DFT results

1. splitting of Ir(CH2CHCH2)(CO)2* into co-products Ir(CH2CHCH2)(CO)* and CO* on the (100) face of iridium: r²SCAN+rVV10//rev-vdW-DF2 (remark: this method puts whole depositions too far uphill) surface reaction energy ΔE, each adsorbate in its own cell -0.60 eV